| Crystal | Symmetry | Case | Theory | Remark | Substitution energy [eV] |
|---|---|---|---|---|---|
| Hf2ZrS5Se | P3m1 | I at the Se position, on 1 of 4 sublattice sites | PET-OMat-S+D3(BJ) (machine-learned potential) | - | 0.06 |
| Ag2GaAlSe4 | I-4 | Cd at the Ga position, on 1 of 4 sublattice sites | RPBE | doubtful: it includes the strain energy of another functional's geometry | 0.98 |
| shandite-type Rh3Pb2S2 | - | P at the S position, on 1 of 8 sublattice sites | PET-OMAD-S (machine-learned potential) | - | 0.46 |
| CoNi4Si10 | Immm | Zn at the Ni position (site 2 of 2), on 1 of 8 sublattice sites | r2SCAN | - | 3.54 |
| ZnSiO3 | C2/m | Cl substituting for O (next to 2 Si and 1 Zn), 1 in 18 | PBE | - | 4.38 |
| ordered Ga0.125Al0.875N | Cmmm | Pb at the Al position (site 1 of 4), on 1 of 14 sublattice sites | PW91 | doubtful: it includes the strain energy of another functional's geometry | 8.99 |
| InGaZnO4 | R3m | Si at the Ga position, on 1 of 4 sublattice sites | SevenNet-l3i5+D3(BJ) (machine-learned potential) | - | -1.16 |
| ordered Ga0.5Al0.5P | P3m1 | Hg at the Al position (site 2 of 3), on 1 of 9 sublattice sites | r2SCAN | doubtful | 2.73 |
| ordered InP0.5As0.5 | P3m1 | Ge at the In position (next to 3 As and 1 P), on 1 of 18 sublattice sites | PBE | doubtful | 0.77 |
| Ta2O5 | Cmmm | N at the O position (site 1 of 3), on 1 of 20 sublattice sites | PBE | - | 5.29 |
| ordered Hf0.5Zr0.5C | R-3m | Cl at the C position, on 1 of 14 sublattice sites | PBEsol | doubtful | 0.09 |
| HfZrTiN3 | P3m1 | Ta at the Zr position, on 1 of 4 sublattice sites | PBE | doubtful: it includes the strain energy of another functional's geometry | 1.67 |
| BaSrLiReO6 | F-43m | Tc at the Re position, on 1 of 4 sublattice sites | PET-OMAD-S+D3(BJ) (machine-learned potential) | - | 1.63 |
| W2SSeTe2 | P3m1 | As at the Te position (site 2 of 2), on 1 of 8 sublattice sites | rev-vdW-DF2 | - | 0.38 |
| Be4ReGa | F-43m | Zn at the Ga position, on 1 of 4 sublattice sites | PET-MAD-S 1.6 (machine-learned potential) | - | 0.64 |
| SrCrO4 | P21/c | Ba substituting for Sr, 1 in 4 | PBE | doubtful: it includes the strain energy of another functional's geometry | -0.03 |
| FeGa2S4 | - | Cu at the Fe position in a sheet, on 1 of 4 sublattice sites | PET-OMat-S (machine-learned potential) | - | -0.63 |
| loellingite FeAs2 | - | Ir at the Fe position, on 1 of 8 sublattice sites | SevenNet-0 (machine-learned potential) | - | -0.40 |
| NiSi2 | Fm-3m | Mn substituting for Ni, 1 in 8 | LDA | - | -0.20 |
| delafossite CuAlO2 | R-3m | Zn at the Cu position, on 1 of 7 sublattice sites | r2SCAN | - | 0.78 |
| ordered Sc0.5In0.5N | Pmm2 | Sn at the In position (site 1 of 3), on 1 of 6 sublattice sites | PET-MAD-S 1.6 (machine-learned potential) | - | 0.20 |
| ScVSe2Te2 | P-6m2 | Sb at the Se position, on 1 of 8 sublattice sites | LDA | doubtful: it includes the strain energy of another functional's geometry | 1.37 |
| WZrS2Te2 | P-6m2 | As at the Te position, on 1 of 8 sublattice sites | SevenNet-0 (machine-learned potential) | doubtful: it includes the strain energy of another functional's geometry | 0.28 |
| gamma-Ge3N4 | Fd-3m | Sb substituting for Ge (4-fold site), 1 in 12 | PBEsol | doubtful: it includes the strain energy of another functional's geometry | 2.74 |